F⁻-induced Sn–O bond scission in the SnO2 model cluster Sn(OH)3-OSn(OH)3 in water (no further explicit waters, etchant at 1 mol/L, a path on which the metal first binds the new group) was studied in ωB97M-V/C-PCM//B3LYP-D4 (remark: this method missed its lab check; includes the metal's uptake of water; the metal may hold too few waters; with so few waters the separated reactants lie too high, so the etchant seems too reactive; forms with a further bridge, which can be much lower, were left out), where its ΔGRC relative to isolated reactants (T = 25 °C) equals -54.8 kJ/mol, its G_rel of the intermediate after coordination of a new non-water ligand to the metal and before bond cleavage (25 °C, reference: separated reactants) equals -130.3 kJ/mol, its ΔG of TS2 vs. separated reactants (Sn–O cleavage, 25 °C) equals -11.2 kJ/mol and its G_rel of the product complex (25 °C, reference: infinitely separated reactants) equals -11.7 kJ/mol.
the aqueous SiF3-GeH3 + OH⁻ reaction (Si–Ge cleavage, SiGe cluster model) (3 further explicit waters, etchant at 1 mol/L, associative path) was studied in DLPNO-CCSD(T)/CBS//B3LYP-D4 plus ωB97M-V/SMD solvation (remark: this method missed its lab check), where its ΔGRC relative to isolated reactants (T = 25 °C) equals 35.1 kJ/mol, its ΔG for forming the first intermediate, an adduct, from the separate reactants at 25 °C equals 27.0 kJ/mol, its Gibbs free energy change from the separated reactants to the second intermediate, an adduct, at 25 °C equals -64.3 kJ/mol, its free energy at 25 °C of the third activated complex (cleavage of the Si-Ge bond) with the separated reactants taken as zero equals -17.4 kJ/mol, its G(Int3) − G(separated reactants) at 25 °C (Int3: bond cleaved, new group on the centre) equals -36.7 kJ/mol and its Gibbs energy of the fourth intermediate relative to the separated reactants (with the bond broken and a new group on the center, 25 °C) equals -40.7 kJ/mol.
Within LC-ωPBE-D3(BJ)/SMD//B3LYP-D4, Sn–O bond scission in Sn(OH)3-OSn(OH)3, a molecular model of SnO2, via acidic hydrolysis with H3O⁺ in water (1 further explicit water, etchant at 1 mol/L, hydrolysis) (remark: this method missed its lab check; includes the metal's uptake of water; the metal may hold too few waters; with so few waters the separated reactants lie too high, so the etchant seems too reactive; forms with a further bridge, which can be much lower, were left out) is found to have a ΔGRC relative to isolated reactants (T = 25 °C) of -45.6 kJ/mol, an activation free energy ΔG‡ for breaking the Sn-O bond at 25 °C (referenced to infinitely separated reactants) of -10.0 kJ/mol and a G_rel of the product complex (25 °C, reference: infinitely separated reactants) of -13.0 kJ/mol.
Within ωB97M-V/SMD//B3LYP-D4, the aqueous GeH3-SnH3 + HF reaction (Ge–Sn cleavage, GeSn cluster model) (3 further explicit waters, etchant at 1 mol/L, direct path with no adduct) (remark: this method missed its lab check) is found to have a ΔGRC relative to isolated reactants (T = 25 °C) of 30.0 kJ/mol, a Gibbs energy of the first transition state relative to the separated reactants (Ge-F forms, Ge-Sn breaks and 2 H transfers, 25 °C) of 138.5 kJ/mol, a ΔG of the intermediate vs. separated reactants (bond broken, new group bound to the center, 25 °C) of 137.2 kJ/mol, a TS2 free energy vs. free reactants (2 H transfers, 25 °C) of 143.5 kJ/mol and a G_rel of the product complex (25 °C, reference: infinitely separated reactants) of 40.2 kJ/mol.
the splitting of the Ge–H bond in Ge(GeH3)2F–H (a cluster mimicking Ge) by molecular water under aqueous conditions (3 further explicit waters, in pure water, associative path) was studied in ωB97M-V/SMD//B3LYP-D4 (remark: this method missed its lab check), where its ΔGRC relative to isolated reactants (T = 25 °C) equals 20.3 kJ/mol, its ΔG of the adduct intermediate with respect to the separate reactants at 25 °C equals 17.3 kJ/mol, its free-energy change at 25 °C on going from the separated reactants to the second transition state (in which Ge–H breaks and 4 H transfers occur) equals 140.7 kJ/mol and its G_rel of the product complex (25 °C, reference: infinitely separated reactants) equals 0.0 kJ/mol.
the aqueous reaction in which HF breaks the Ge-Ge bond of the Ge model cluster GeH2F-GeH3 (3 further explicit waters, etchant at 1 mol/L, associative path) was studied in ωB97M-V/C-PCM//B3LYP-D4 (remark: this method missed its lab check), where its ΔGRC relative to isolated reactants (T = 25 °C) equals 34.2 kJ/mol, its ΔG of the adduct intermediate with respect to the separate reactants at 25 °C equals 54.8 kJ/mol, its G_TS2 − ΣG(isolated reactants) at 25 °C (cleavage of the Ge–Ge bond and transfer of H) equals 144.9 kJ/mol and its G_rel of the product complex (25 °C, reference: infinitely separated reactants) equals 13.6 kJ/mol.
water attack on cluster-modeled SiGe (Si(GeH3)3-GeH3) with Si-Ge bond rupture in aqueous solution (3 further explicit waters, in pure water, direct path with no adduct) was studied in ωB97M-V/C-PCM//B3LYP-D4 (remark: this method missed its lab check), where its ΔGRC relative to isolated reactants (T = 25 °C) equals 34.8 kJ/mol, its ΔG of the intermediate vs. separated reactants (bond broken, new group bound to the center, 25 °C) equals 130.8 kJ/mol, its TS2 free energy vs. free reactants (2 H transfers, 25 °C) equals 130.0 kJ/mol and its G_rel of the product complex (25 °C, reference: infinitely separated reactants) equals -8.6 kJ/mol.
Within r²SCAN-D4/SMD//B3LYP-D4, aqueous-phase oxidation of the Ge-H bond in the GeH(GeH3)2-H cluster model of Ge by the HO2⁻ anion (4 further explicit waters, etchant at 1 mol/L, one-step oxidation) (remark: this method missed its lab check) is found to have a ΔGRC relative to isolated reactants (T = 25 °C) of 19.7 kJ/mol, a ΔG(separated reactants → TS, 25 °C) for concerted formation of Ge–O and H–O and cleavage of Ge–H and O–O of 71.8 kJ/mol and a G_rel of the product complex (25 °C, reference: infinitely separated reactants) of -335.8 kJ/mol.
H3PO4-promoted Si–N hydrolysis of the silicon nitride model cluster Si(NH2)F2-NHSiH3 in water (3 further explicit waters, etchant at 1 mol/L, associative path) was studied in PBE0-D3(BJ)/SMD//B3LYP-D4 (remark: this method missed its lab check), where its ΔGRC relative to isolated reactants (T = 25 °C) equals 22.0 kJ/mol, its Gibbs free energy change at 25 °C from the separated reactants to transition state 1 (Si-O bond-forming step) equals 43.0 kJ/mol, its ΔG for forming the first intermediate, an adduct, from the separate reactants at 25 °C equals -17.8 kJ/mol, its Gibbs free energy change ΔG on going from the separated reactants to the second TS (Si–O bond formation) at 25 °C equals 8.3 kJ/mol, its Gibbs free energy change from the separated reactants to the second intermediate, an adduct, at 25 °C equals -10.5 kJ/mol and its free energy of the third transition state (2 hydrogen transfers) relative to the isolated reactants at 25 °C equals -3.2 kJ/mol.
Within ωB97M-V/SMD//B3LYP-D4, the aqueous cleavage of the Si-O bond of SiF2-O in the ring SiF2O(SiH2O)4 (a cluster model of SiO2) by water (helped by H3PO4) (3 further explicit waters, etchant at 1 mol/L, associative path) (remark: this method missed its lab check) is found to have a ΔGRC relative to isolated reactants (T = 25 °C) of 24.0 kJ/mol, a relative Gibbs energy of TS1 (Si-O bond forming and H transfer, 25 °C, separated reactants taken as zero) of 54.3 kJ/mol, a ΔG for forming the first intermediate, an adduct, from the separate reactants at 25 °C of 45.3 kJ/mol, a Gibbs free energy change from the separated reactants to the second intermediate, an adduct, at 25 °C of 46.2 kJ/mol, a free energy at 25 °C of the third activated complex (cleavage of the Si-O bond) with the separated reactants taken as zero of 60.2 kJ/mol and a G_rel of the product complex (25 °C, reference: infinitely separated reactants) of 23.0 kJ/mol.
Within r²SCAN-D4/SMD//B3LYP-D4, the aqueous cleavage of the Si-H bond of Si-H at a corner of a ten-atom cage cut from silicon and capped with H, as on a (111) face (a cluster model of silicon) by water (3 further explicit waters, in pure water, associative path) (remark: this method missed its lab check) is found to have a ΔGRC relative to isolated reactants (T = 25 °C) of 18.6 kJ/mol, a ΔG of the adduct intermediate with respect to the separate reactants at 25 °C of 107.1 kJ/mol, a free-energy change at 25 °C on going from the separated reactants to the second transition state (in which Si–H breaks and 2 H transfers occur) of 125.1 kJ/mol and a G_rel of the product complex (25 °C, reference: infinitely separated reactants) of -26.7 kJ/mol.
Within ωB97M-V/C-PCM//B3LYP-D4, Si–C bond cleavage in Si(CH2SiH3)2F-CH2SiH3 (SiC or SiCO cluster model) via acid hydrolysis with H3O⁺ in water (3 further explicit waters, etchant at 1 mol/L, direct path with no adduct) (remark: this method missed its lab check; probably too high, as the hydronium must stay beside the bond) is found to have a ΔGRC relative to isolated reactants (T = 25 °C) of 51.1 kJ/mol, a Gibbs energy of the first transition state relative to the separated reactants (2 H transfers, 25 °C) of 175.1 kJ/mol, a Gibbs free energy of the intermediate (bond intact) relative to the separated reactants at 25 °C of 163.4 kJ/mol and a G_rel of the product complex (25 °C, reference: infinitely separated reactants) of -33.8 kJ/mol.
Within r²SCAN-D4/SMD//B3LYP-D4, the splitting of the Ta–N bond of TaO(OH)2-NHTaO(OH)2 (a molecular model of the oxidised surface of tantalum nitride) on reaction with HCl in water (3 further explicit waters, etchant at 1 mol/L, its parts already together) (remark: this method missed its lab check; includes the metal's uptake of water; the metal may hold too few waters; forms with a further bridge, which can be much lower, were left out) is found to have a ΔGRC relative to isolated reactants (T = 25 °C) of -115.1 kJ/mol and a G_rel of the product complex (25 °C, reference: infinitely separated reactants) of -179.3 kJ/mol.
the aqueous cleavage of the Ge-Ge bond of GeH(SiH3)2-GeH3 (a cluster model of SiGe) by HF (3 further explicit waters, etchant at 1 mol/L, direct path with no adduct) was studied in ωB97M-V/C-PCM//B3LYP-D4 (remark: this method missed its lab check), where its ΔGRC relative to isolated reactants (T = 25 °C) equals 42.7 kJ/mol, its Gibbs energy at 25 °C of the activated complex (forming Ge···F, breaking Ge···Ge, transfer of 4 H) minus that of the isolated reactants equals 178.4 kJ/mol and its G_rel of the product complex (25 °C, reference: infinitely separated reactants) equals 48.8 kJ/mol.
Within LC-ωPBE-D3(BJ)/SMD//B3LYP-D4, the aqueous oxidation of the Si-Si bond of SiF-Si under the dimer of a nine-atom cage cut from Si(100) and capped with H (a cluster model of silicon) by peracetic acid (3 further explicit waters, etchant at 1 mol/L, multistep oxidation) (remark: this method missed its lab check) is found to have a ΔGRC relative to isolated reactants (T = 25 °C) of 28.6 kJ/mol, a relative Gibbs energy of TS1 (Si-O bond forming and H transfer, 25 °C, separated reactants taken as zero) of 68.5 kJ/mol, a ΔG of the adduct intermediate with respect to the separate reactants at 25 °C of 66.7 kJ/mol, a G_rel of TS2 (Si–O formation + Si–Si scission + O–O scission + H transfer, 25 °C, zero at isolated reactants) of 86.4 kJ/mol and a G_rel of the product complex (25 °C, reference: infinitely separated reactants) of -483.3 kJ/mol.
Within ωB97M-V/SMD//B3LYP-D4, the aqueous oxidation of the Si-Si bond of Si(AsH2)(SiH3)(OH)-SiH3 (a cluster model of silicon with arsenic) by peracetic acid (3 further explicit waters, etchant at 1 mol/L, multistep oxidation) (remark: this method missed its lab check) is found to have a ΔGRC relative to isolated reactants (T = 25 °C) of 17.0 kJ/mol, a relative Gibbs energy of TS1 (Si-O bond forming and H transfer, 25 °C, separated reactants taken as zero) of 74.1 kJ/mol, a ΔG of the adduct intermediate with respect to the separate reactants at 25 °C of 69.1 kJ/mol, a relative Gibbs energy of TS2 at 25 °C (forming Si–O, breaking Si–Si and O–O, separated reactants = 0) of 87.0 kJ/mol and a G_rel of the product complex (25 °C, reference: infinitely separated reactants) of -509.9 kJ/mol.
Within ωB97M-V/C-PCM//B3LYP-D4, ethylenediamine-mediated hydrolysis of the Si–O linkage in the SiO2 model compound Si(OH)F2-OSiH3 under aqueous conditions (3 further explicit waters, etchant at 1 mol/L, associative path) (remark: this method missed its lab check) is found to have a ΔGRC relative to isolated reactants (T = 25 °C) of -14.9 kJ/mol, a relative Gibbs energy of TS1 (Si-O bond forming and H transfer, 25 °C, separated reactants taken as zero) of 17.2 kJ/mol, a ΔG of the adduct intermediate with respect to the separate reactants at 25 °C of -2.8 kJ/mol, a ΔG of TS2 vs. separated reactants (Si–O cleavage, 25 °C) of 21.3 kJ/mol and a G_rel of the product complex (25 °C, reference: infinitely separated reactants) of -7.4 kJ/mol.
the aqueous cleavage of the Si-N bond of Si(OH)3-NH2 (a cluster model of silicon nitride) by water (no further explicit waters, etchant at 1 mol/L, associative path) was studied in LC-ωPBE-D3(BJ)/SMD//B3LYP-D4 (remark: this method missed its lab check), where its ΔGRC relative to isolated reactants (T = 25 °C) equals 8.5 kJ/mol, its relative Gibbs energy of TS1 (Si-O bond forming and H transfer, 25 °C, separated reactants taken as zero) equals 89.7 kJ/mol, its ΔG of the adduct intermediate with respect to the separate reactants at 25 °C equals -11.4 kJ/mol, its ΔG of TS2 vs. separated reactants (Si–N cleavage, 25 °C) equals 3.9 kJ/mol and its G_rel of the product complex (25 °C, reference: infinitely separated reactants) equals -38.0 kJ/mol.
Within ωB97M-V/C-PCM//B3LYP-D4, aqueous Si–N bond cleavage by HF2⁻ at a Si(NH2)-NH corner site of the Si4(NH)6 cage model of silicon nitride (other corners H-terminated) (3 further explicit waters, etchant at 1 mol/L, associative path) (remark: this method missed its lab check) is found to have a ΔGRC relative to isolated reactants (T = 25 °C) of 42.3 kJ/mol, a Gibbs free energy change at 25 °C from the separated reactants to transition state 1 (Si-F bond-forming step) of 59.2 kJ/mol, a ΔG for forming the first intermediate, an adduct, from the separate reactants at 25 °C of -4.9 kJ/mol, a Gibbs free energy change from the separated reactants to the second intermediate, an adduct, at 25 °C of -4.5 kJ/mol and a G_rel of the product complex (25 °C, reference: infinitely separated reactants) of -74.6 kJ/mol.
Within PBE0-D3(BJ)/SMD//B3LYP-D4, Si–O bond scission in Si(OSiH3)3-OSiH3, a molecular model of SiO2, via acidic hydrolysis with H3O⁺ in water (3 further explicit waters, etchant at 1 mol/L, associative path) (remark: this method missed its lab check; probably too high, as the hydronium must stay beside the bond) is found to have a ΔGRC relative to isolated reactants (T = 25 °C) of 38.6 kJ/mol, a ΔG for forming the first intermediate, an adduct, from the separate reactants at 25 °C of 96.7 kJ/mol, a Gibbs energy ΔG of transition state 2 (transfer of hydrogen) relative to the infinitely separated reactants at 25 °C of 95.5 kJ/mol, a Gibbs free energy change from the separated reactants to the second intermediate, an adduct, at 25 °C of 87.6 kJ/mol, a free energy at 25 °C of the third activated complex (cleavage of the Si-O bond) with the separated reactants taken as zero of 89.6 kJ/mol and a G_rel of the product complex (25 °C, reference: infinitely separated reactants) of 50.6 kJ/mol.
the wet-chemical oxidation of the Ge-Ge bond in a Ge(GeH3)F2-GeH3 cluster representing germanium by aqueous HO2⁻ (3 further explicit waters, etchant at 1 mol/L, multistep oxidation) was studied in r²SCAN-D4/SMD//B3LYP-D4 (remark: this method missed its lab check), where its ΔGRC relative to isolated reactants (T = 25 °C) equals 11.5 kJ/mol, its ΔG of the adduct intermediate with respect to the separate reactants at 25 °C equals -27.7 kJ/mol, its G_rel of TS2 (Ge–O formation + Ge–Ge scission + O–O scission + H transfer, 25 °C, zero at isolated reactants) equals 1.4 kJ/mol and its G_rel of the product complex (25 °C, reference: infinitely separated reactants) equals -411.7 kJ/mol.
the aqueous cleavage of the Ge-O bond of GeCl(OH)2-OGeH3 (a cluster model of GeO2) by HF2⁻ (3 further explicit waters, etchant at 1 mol/L, associative path) was studied in PBE0-D3(BJ)/SMD//B3LYP-D4 (remark: this method missed its lab check), where its ΔGRC relative to isolated reactants (T = 25 °C) equals 6.6 kJ/mol, its Gibbs free energy change at 25 °C from the separated reactants to transition state 1 (Ge-F bond-forming step) equals 29.9 kJ/mol, its ΔG for forming the first intermediate, an adduct, from the separate reactants at 25 °C equals 0.8 kJ/mol, its Gibbs energy ΔG of transition state 2 (transfer of hydrogen) relative to the infinitely separated reactants at 25 °C equals 24.6 kJ/mol, its Gibbs free energy change from the separated reactants to the second intermediate, an adduct, at 25 °C equals 21.9 kJ/mol and its free energy at 25 °C of the third activated complex (cleavage of the Ge-O bond) with the separated reactants taken as zero equals 31.4 kJ/mol.
Within ωB97M-V/SMD//B3LYP-D4, Si–Si bond rupture in aqueous medium with HF2⁻ as the etching species (silicon represented by the cluster SiH2(OH)–SiH3) (3 further explicit waters, etchant at 1 mol/L, associative path) (remark: this method missed its lab check) is found to have a ΔGRC relative to isolated reactants (T = 25 °C) of 20.1 kJ/mol, a Gibbs free energy change at 25 °C from the separated reactants to transition state 1 (Si-F bond-forming step) of 52.3 kJ/mol, a ΔG for forming the first intermediate, an adduct, from the separate reactants at 25 °C of 31.0 kJ/mol, a ΔG(separated reactants → TS2) for Si–Si bond cleavage at 25 °C of 60.1 kJ/mol, a free energy of intermediate 2, with the bond cleaved and a new group on the centre, relative to the isolated reactants at 25 °C of 50.8 kJ/mol and a relative Gibbs energy of the third transition state (hydrogen transfer, 25 °C, separated reactants = 0) of 53.4 kJ/mol.
Within ωB97M-V/C-PCM//B3LYP-D4, the aqueous Si(OSiH3)2F-OSiH3 + H2PO4⁻ reaction (Si–O cleavage, SiO2 cluster model) (3 further explicit waters, etchant at 1 mol/L, associative path) (remark: this method missed its lab check) is found to have a ΔGRC relative to isolated reactants (T = 25 °C) of 36.8 kJ/mol, a ΔG of the adduct intermediate with respect to the separate reactants at 25 °C of 19.2 kJ/mol, a ΔG‡ of the second TS (Si–O scission with H transfer, 25 °C) measured from the separated reactants of 42.4 kJ/mol and a G_rel of the product complex (25 °C, reference: infinitely separated reactants) of 22.1 kJ/mol.